formula  case  method  remark  isotropic ⁶⁹Ga hyperfine coupling a [MHz]  axial ⁶⁹Ga hyperfine coupling b (A∥ = a + 2b) [MHz]
wurtzite gallium mononitride  V_Ga-S_N, charge 0, spin 1, about C1 symmetry, nucleus: Ga with 4 N at 1.93 to 1.95 Å, 1.93 Å from the atom with the most spin  r2SCAN on HSE06 geometries  the isotropic part lacks core polarization; in a test radical the isotropic part was over 25% off the all-electron value  -54.1  0.62